triclinic LuSc₅Se₄S₄ [P1̄] was studied in DFT-r2SCAN, where its N(E) within ~0.4 eV of EF equals 0.308 states/eV per atom.